With TASK, we obtain for O vacancy with added H near the amorphous Al2O3/amorphous SiO2 interface (within non-crystalline Al2O3, 1.2 Å from interface no. 1) (remark: one site in one model; the passivant doesn't stay bonded at the defect; includes a wider rearrangement of the stack; the same calculation in HSE06 missed its lab check) a thermodynamic transition level ε(+3/+1) relative to the valence band maximum of amorphous Al2O3 of 1.98 eV.